DFT results

Formula  Case  Theory  Energy of the S = 3/2 state relative to the S = 1/2 state [kJ/mol]  Energy of the S = 5/2 state relative to the S = 1/2 state [kJ/mol]
gaseous Co(C12H28NSi2)2 (C12H28NSi2 has SMILES CC(C)(C)C(=C[Si](C)(C)C)[N-][Si](C)(C)C)  from the crystal with space group C2/c, 2 formula units per primitive cell  r²SCAN on an unrelaxed geometry taken from a crystal  136  445